First-principles data

Ag4Mo2O9 [P-1] by r2SCAN => Ag 4d electron count per atom (filled states) 9.6, normalized first moment of the occupied Ag 4d projected density of states about EF -2.61 eV, Mo 4d electron count per atom (filled states) 3.4, normalized first moment of the occupied Mo 4d projected density of states about EF -4.88 eV, O 2p electron count per atom (filled states) 4.8, normalized first moment of the occupied O 2p projected density of states about EF -3.48 eV
ReTe₂Cl₁₂ [P1̄] by r²SCAN+rVV10 => Re 5d electron count per atom (filled states) 5.0, DOS-weighted average of E − E_VBM over occupied Re 5d states -3.04 eV, Te 5s electron count per atom (filled states) 1.4, DOS-weighted average of E − E_VBM over occupied Te 5s states -9.93 eV, Te 5p electron count per atom (filled states) 2.6, Cl 3p electron count per atom (filled states) 5.3
Li₄FeCr₃O₈ [C2/m] by r²SCAN+U => Fe 3d electron count per atom (filled states) 5.7, DOS-weighted average of E − E_VBM over occupied Fe 3d states -6.16 eV, Cr 3d electron count per atom (filled states) 4.1, DOS-weighted average of E − E_VBM over occupied Cr 3d states -2.28 eV, O 2p electron count per atom (filled states) 5.1, DOS-weighted average of E − E_VBM over occupied O 2p states -3.47 eV
Rb5BiO4F2 [Amm2] by r²SCAN+rVV10 => O 2p electron count per atom (filled states) 5.1, DOS-weighted average of E − E_VBM over occupied O 2p states -0.72 eV, F 2p electron count per atom (filled states) 5.8, DOS-weighted average of E − E_VBM over occupied F 2p states -1.56 eV
Ni₄As₃Se₅ [R3] by r2SCAN => Ni 3d electron count per atom (filled states) 8.7, normalized first moment of the occupied Ni 3d projected density of states about EF -2.54 eV, As 4s electron count per atom (filled states) 1.8, normalized first moment of the occupied As 4s projected density of states about EF -11.07 eV, As 4p electron count per atom (filled states) 3.4, normalized first moment of the occupied As 4p projected density of states about EF -3.89 eV
La₂Rh₃PdGe₄ [P4̄m2] by r2SCAN => La 5d electron count per atom (filled states) 2.1, normalized first moment of the occupied La 5d projected density of states about EF -2.63 eV, La 4f electron count per atom (filled states) 0.2, normalized first moment of the occupied La 4f projected density of states about EF -1.88 eV, Rh 4d electron count per atom (filled states) 8.4, normalized first moment of the occupied Rh 4d projected density of states about EF -2.66 eV
LaScS2 [R3m] by r2SCAN => La 5d electron count per atom (filled states) 2.2, La 4f electron count per atom (filled states) 0.2, normalized first moment of the occupied La 4f projected density of states about EF -2.86 eV, Sc 3d electron count per atom (filled states) 1.8, normalized first moment of the occupied Sc 3d projected density of states about EF -3.59 eV, S 3p electron count per atom (filled states) 4.6
C₁₉H₁₅ClN₂O [P1̄] by r²SCAN+rVV10 => C 2p electron count per atom (filled states) 2.7, DOS-weighted average of E − E_VBM over occupied C 2p states -5.46 eV, H 1s electron count per atom (filled states) 0.6, DOS-weighted average of E − E_VBM over occupied H 1s states -6.66 eV, O 2p electron count per atom (filled states) 4.6, DOS-weighted average of E − E_VBM over occupied O 2p states -5.51 eV
Mg₃Ga₈Al₃ [Immm] by r2SCAN => Ga 4s electron count per atom (filled states) 1.2, normalized first moment of the occupied Ga 4s projected density of states about EF -6.37 eV, Ga 4p electron count per atom (filled states) 2.3, normalized first moment of the occupied Ga 4p projected density of states about EF -3.87 eV, Al 3p electron count per atom (filled states) 2.2, normalized first moment of the occupied Al 3p projected density of states about EF -4.53 eV
Y6Co2Sb [Immm] by r2SCAN => Sb 5p electron count per atom (filled states) 3.8, normalized first moment of the occupied Sb 5p projected density of states about EF -3.36 eV
C20H17N3O3 [P1] by r²SCAN+rVV10 => N 2p electron count per atom (filled states) 2.8, DOS-weighted average of E − E_VBM over occupied N 2p states -6.56 eV
Dy3Co2Ge4 [C2/m] by r2SCAN => Dy 5d electron count per atom (filled states) 2.3, normalized first moment of the occupied Dy 5d projected density of states about EF -2.67 eV, Co 3d electron count per atom (filled states) 7.9, normalized first moment of the occupied Co 3d projected density of states about EF -2.09 eV, Ge 4s electron count per atom (filled states) 1.4, normalized first moment of the occupied Ge 4s projected density of states about EF -8.98 eV